Computed values

## TlSbTe2 (R-3m), (01-18) surface
r2SCAN+rVV10 results
surface energy: 0.35 J/m2

## SrPrInO₄ (P2₁2₁2₁)
hybrid DFT (HSE06) results
remark: 4f moments left out
net moment: 0.00 μB/atom

## Ba₃Ge₅ (Cmcm)
DFT (r2SCAN) results
shear modulus: 25 GPa
Young's modulus: 62 GPa

## Pd2Te (Pnma), (010) surface
DFT (r2SCAN) results
work function: 4.67 eV